Simulation summary

r2SCAN+rVV10 run on InxGa1−xAs (x = 0.889) (F-43m, No. 216), substitutionally disordered alloy finished: atomic volume = 27.4 Å³/atom